Computed values

initially bare Al(111), after adsorbing 10.9 N per nm², reaction 1/2 N2(g) → N(surface), 0.83 nm² cell by rev-vdW-DF2//r2SCAN+rVV10 (remark: r2SCAN+rVV10 missed its lab check; a rebuilt layer, which a real surface needn't reach) → average ΔE of reaction over the coverage range from zero to the present coverage -1.88 eV, mean energy of reaction for raising the coverage from 7.3 per nm² to this value -2.35 eV
In-Ga-Zn oxide (amorphous, 4:1:1 metal atomic ratio), O atom (bonded to 2 In, 1 Ga and 1 Zn; 3.66 Å from the defect) at interstitial H (charge -1; as a hydroxyl; nearest metals Ga at 2.5 Å, In at 2.6 Å, In at 2.7 Å, Ga at 2.8 Å and In at 3.1 Å) by LAK on r2SCAN geometries (remark: such values missed their lab check; a learned potential made the glass; metals trap two of the electrons, and in HSE06 such forms are almost never as stable as charge +1; includes a lasting rearrangement of the glass) → ¹⁷O quadrupolar coupling constant C_Q 2.72 MHz
planar-constrained hexagonal h-AlN doped with Hf on 12.5% of cation sites and charge-balanced by 4.17% cation vacancies, zero pressure, one Al<sub>40</sub>Hf<sub>6</sub>N<sub>48</sub> SQS by r2SCAN (remark: not checked against measurements) → ΔE relative to wurtzite 145.8 meV per formula unit
Al<sub>0.75</sub>Sc<sub>0.25</sub>N:B (8.33 cat%), layered hexagonal structure with the layers fixed flat, on a wurtzite-phase (0001) template at 0% epitaxial strain, single quasirandom Al<sub>32</sub>Sc<sub>12</sub>B<sub>4</sub>N<sub>48</sub> supercell by r2SCAN+rVV10 (remark: not checked against measurements) → energy above the wurtzite film 207.1 meV per formula unit
atomic Cl adsorbed on Al-terminated θ-CuAl2(001) precovered with 13.7 O per nm², 1.46 nm² of surface per periodic cell by rev-vdW-DF2 (remark: the surface itself rearranges; the layer rearranges into a lower form than its reference; the layer has a lower arrangement that the search missed; may include a further rebuilding of the surface) → nearest surface Al distance from adsorbate Cl 2.36 Å
amorphous SiO2 with one OH group to six Si (modelled as Si36O75H6), reaction Si-OH + HCl → Si-Cl + H2O of one molecule with one Si-OH bond, at one 1.62 Å bond picked as typical, with the attacked Si bonded to 4 O, and the leaving O to 1 H and 1 Si at an angle of 122° to the bond, before the molecule comes by r2SCAN+rVV10 (remark: the glass is a bond-switching model) → partial charge of the attacked silicon from Bader analysis 3.26 e, q<sub>Bader</sub>(leaving O) -1.47 e
TiSi<sub>2</sub> (#70), He interstitial defect (He<sub>i</sub>), preferred site, He(g) reference state by PBEsol on rescaled r2SCAN geometries (remark: not checked against measurements) → solution energy without ZPE correction 3.81 eV, energy of solution corrected for zero-point vibrations using r2SCAN frequencies 3.92 eV
ordered Hf<sub>0.5</sub>Zr<sub>0.5</sub>O<sub>2</sub> (#7), Al replacing Zr (Al<sub>Zr</sub>), polar orthorhombic phase, Hf and Zr in alternate (001) planes, charge 0, spin 1/2, about C1 symmetry, nucleus: Zr with 7 O at 2.04 to 2.29 Å, 3.68 Å from the atom with the most spin by DD-PBE0 on HSE06 geometries (remark: a lower, rearranged state exists; the isotropic part lacks core polarization) → b(⁹¹Zr) (axial hf coupling, A∥ = a + 2b) 0.15 MHz
the gas-phase dissociative electron attachment e⁻ + InMe2(NH3) → InMe2⁻ + NH3 by ωB97M-V//ωB97X-D3(BJ) (remark: not checked against measurements) → thermochemical reaction threshold ΔE(0 K) -0.73 eV
bare Ru(0001), bis(cyclopentadienyl)ruthenium adsorbed, 1.01 nm² cell by r2SCAN+rVV10 (remark: crowded by its periodic images; the adsorbed molecule has a nearly broken bond) → dipole moment change per cell upon adsorption (positive end outward = positive) 0.83 e Å, adsorbate-induced work function shift -1.53 eV, ZPE correction to the adsorption energy -0.13 eV, ΔS<sub>ads</sub>^harm at 250 °C, 1 bar -167 J/(mol K)
Co⁺ + OH⁻ ion-pair channel in electron collisions with gas-phase Co(OH) by CCSD(T)//ωB97X-D3(BJ) (remark: not checked against measurements) → thermochemical reaction threshold ΔE(0 K) 9.39 eV
reaction of SnCl<sub>4</sub> with Si<sub>2</sub>H<sub>6</sub> to form Sn(SiH<sub>3</sub>)Cl<sub>3</sub> and SiH<sub>3</sub>Cl in the gas phase by ωB97X-D3(BJ) → newly formed Sn–Si bond distance in product 1 2.53 Å, Sn–Si Mayer bond order in the first product (new bond) 0.89, charge on Sn in the first product from Hirshfeld population analysis 0.44 e, Si-Cl bond length in the second product (bond formed by the reaction) 2.05 Å, MBO of the newly formed Si–Cl bond in product 2 1.13, q(Si) (Hirshfeld, second product) 0.34 e
initially bare Ni(111), after adsorbing 19.2 Cl per nm², 0.62 nm² cell by rev-vdW-DF2//r2SCAN+rVV10 (remark: a lower structure may exist; a rebuilt layer, which a real surface needn't reach; its electronic state is in doubt; r2SCAN+rVV10 missed its lab check on level shifts) → surface work function 6.41 eV, work-function difference, modified minus unmodified surface 1.06 eV
polar orthorhombic ZrO<sub>2</sub> (space group Pca2_1) with 3.12% of the cations replaced by Sc and 3.12% by Nb, zero stress, single Zr<sub>30</sub>ScNbO<sub>64</sub> SQS, homogeneous polarization switching via the tetragonal phase by r2SCAN (remark: not checked against measurements) → activation barrier for ferroelectric switching 38.8 meV per formula unit, E<sub>reversed</sub> − E<sub>initial</sub> (dopants fixed in place) -0.3 meV per formula unit, ferroelectric polarization P<sub>s</sub> along c, half of the total reversal 2P_s 51.6 μC cm⁻²
RhSi (#198), isolated [100] wire in vacuum, 1.15 nm in diameter,, 38-atom Rh<sub>19</sub>Si<sub>19</sub> repeat unit, axial transport at 300 K by PBEsol + non-self-consistent spin-orbit coupling on rescaled r2SCAN geometries (remark: not checked against measurements) → ballistic electrical conductance for a chemical potential shift of -0.2 eV 3.84 G₀, ballistic electrical conductance for a chemical potential shift of -0.1 eV 3.70 G₀, ballistic electrical conductance for a chemical potential shift of +0.1 eV 3.36 G₀, ballistic electrical conductance for a chemical potential shift of +0.2 eV 3.79 G₀
4H-SiC, vacancy–P defect pair (V<sub>Si</sub>–P<sub>Si</sub>), 4H phase, S = 3/2 center at the Si h site and Si k site, net charge 0 e, local symmetry close to Cs by DD-PBE0 on HSE06 geometries → total net spin on carbon atoms 2.83 electrons, total net spin on phosphorus atoms 0.01 electrons, total net spin on silicon atoms 0.16 electrons
TiAl (#123), isolated [110] wire in vacuum, 0.6 nm in diameter,, indices of the four-atom cell, 5 atoms per repeat, as Al3Ti2 by r2SCAN (remark: magnetic here, unlike the bulk, perhaps spuriously) → average bond length change upon relaxation from the ideal cut -2.0 %, largest center-to-center distance between atoms across the nanowire 4.8 Å
amorphous In2O3, O atom (neighbours In at 2.10 Å (which has 5 O), In at 2.21 Å (6 O), In at 2.21 Å (6 O); 2.48 Å from the defect) at an O vacancy (charge +2; the missing O was bonded to 3 In; nearest metals In at 2.5 Å, In at 2.7 Å, In at 2.8 Å, In at 2.9 Å and In at 3.6 Å), 1 eV broadening, energy scale calibrated to ZnO's measured peak by r2SCAN with half a core hole (remark: not checked against measurements; a learned potential made the glass) → O K-edge σ<sub>abs</sub> at peak 1 of 3 1.03 Mb, σ<sub>abs</sub> at O K-edge peak 2 of 3 0.97 Mb, O K-edge XANES intensity at the top of peak 3 of 3 (as a cross section) 0.49 Mb
a 6-atom Al cluster on Ag(111), lowest heaped or upright form by r2SCAN+rVV10 → shortest Al-Al distance in the cluster 2.60 Å, minimum distance to surface Ag atoms 2.51 Å, q<sub>B</sub>(cluster) 2.83 e, total Hirshfeld spin moment of the cluster 0.0 μB, adhesion energy of the cluster to the support, without cluster relaxation energy (positive = attractive) 8.74 eV
clean (100) facet of the cubic polymorph of TaN (distorted structure), surface Ta atom (bonded to 3 N, and to 2 O of the adsorbate; 0.2 Å above the adsorbate-free surface's top heavy atom) beside reacted O3 (split into 3 × O (on Ta)), surface coverage 0.65 nm⁻² by PBEsol ΔSCF on r2SCAN+rVV10 geometries (remark: its lab check passed, but had no case like this; the thin slab distorts; the surface is metastable, as it has a lower form; the slab is probably too thin, so it may be 0.4 eV off; other products may be lower) → Ta 4f7/2 relative binding energy (substrate line set to zero) 0.40 eV
ZrAu<sub>3</sub> (#59), (011)-oriented top face, current direction [100], single-crystalline, specularity p = 0, a axis shorter than b by r2SCAN + a Boltzmann size-effect model (remark: not checked against measurements; its bulk resistivity comes from a calculation that missed its lab check) → electrical resistivity at T = 295 K for a square cross-section interconnect line with 5 nm width 73.1 μΩ cm, electrical resistivity at T = 295 K for a square cross-section interconnect line with 10 nm width 51.7 μΩ cm, electrical resistivity at T = 295 K for a square cross-section interconnect line with 20 nm width 41.4 μΩ cm
SrCa<sub>2</sub>In<sub>2</sub>Ge (#63), structure optimized with r2SCAN, axes chosen so that c > b > a by LAK → a-axis ρ₀λ figure of merit in the constant-mean-free-path approximation 14.5 ×10⁻¹⁶ Ω m², (ρ₀λ)_b, constant mean free path 96.2 ×10⁻¹⁶ Ω m², ρ₀λ product along c (constant mean free path approximation) 111 ×10⁻¹⁶ Ω m², constant-mean-free-path ρλ (harmonic mean over the three principal axes) 33.9 ×10⁻¹⁶ Ω m²
amorphous SiO<sub>2</sub> surface bearing 4.1 OH groups per nm², reaction O-H* + Ru(tmm)(CO)3 → O-Ru(CO)3(tmm·H)* (Ru(tmm)(CO)3 = tricarbonyl(trimethylenemethane)ruthenium) at a full inhibitor layer of CF3COOH (bound by CF3COOH + OH* → C2O2F3* + H2O; 3.4 per nm²), cell footprint 1.45 nm² by ωB97M-V//r2SCAN+rVV10 (remark: not checked against measurements; a higher saddle may lie on the way; from a constrained structure, not a true saddle; one patch of a glass that a learned potential made; the slab has a lower form) → energy of the transition state with respect to the separated reactants 1.10 eV, activation barrier from the adsorbed state 1.73 eV, inhibitor-induced shift in transition-state energy (inhibited minus uninhibited surface, each at its best site) 0.97 eV
clean Ge(001)-(2×1) apart from the reaction site, reaction PH2* → PH* + H* (decomposition of an adsorbed fragment; the group's H moves to a surface Ge atom that is bonded to its site, and its P atom bonds to a surface Ge atom that is bonded to its site) at neighbouring atoms of two dimers in one row (Ge-PH2 and Ge-H), cell cross-section 2.56 nm² parallel to the surface by transition-state theory on r2SCAN+rVV10 (remark: this method missed its lab check on barriers) → log10(k/s⁻¹) at 300 °C 5.5, log10(k/s⁻¹) at 400 °C 6.6, log10(k/s⁻¹) at 500 °C 7.3